{"compound": "Al2BAs3", "space_group": "Imm2", "method": "PBEsol", "a-axis lattice constant [Å]": 3.757, "unit-cell edge length b [Å]": 11.42, "cell length c [Å]": 5.468, "density ρ [g/cm3]": 4.099, "mean nearest-neighbor separation [Å]": 2.215, "minimum first-shell distance around As [Å]": 2.082}
{"compound": "PbGe4Se5", "space_group": "Immm", "method": "SevenNet-l3i5 (machine-learned potential)", "remark": "without LO-TO splitting", "maximum zone-center phonon frequency (no LO-TO splitting) [cm-1]": 178}
{"compound": "FeRuSrO6", "space_group": "P-31c", "system": "(0001) in-plane biaxial strain of -1.5%", "method": "CHGNet 0.3.0 (machine-learned potential)", "cell volume per atom [A^3/atom]": 13.6}
{"compound": "BaB6", "space_group": "Pm-3m", "method": "r²SCAN", "shear modulus (VRH average) [GPa]": 138.8, "VRH Young's modulus [GPa]": 318.1, "c11 [GPa]": 395.0, "c12 [GPa]": 26.93, "c44 [GPa]": 114.8, "Poisson's ratio ν_H in the Hill approximation": 0.146, "experimental value": "Young's modulus = 385.4 GPa (293 K)"}
{"compound": "TaNi7", "space_group": "P-6m2", "method": "r²SCAN", "remark": "doubtful: the average over energy may be far from the value at the Fermi level itself, and can even change the other way", "average DOS within approximately ±0.2 eV of the Fermi level [states/eV per atom]": 1.341}
{"compound": "Fe2MnScC", "space_group": "P4/mmm", "method": "HSE03", "total magnetic moment per atom [μB per atom]": 1.49}
{"compound": "Ga2MgAg2Y2", "space_group": "P1", "system": "ordered P1 structure", "method": "r²SCAN", "average DOS within approximately ±0.4 eV of the Fermi level [states/eV per atom]": 0.548, "energy relative to the ordered C2/m structure [meV/atom]": 40.93}
{"compound": "ordered Hf0.5Ti0.5F3", "space_group": "Fm-3m", "method": "WC", "total magnetic moment per atom [μB per atom]": 0.25}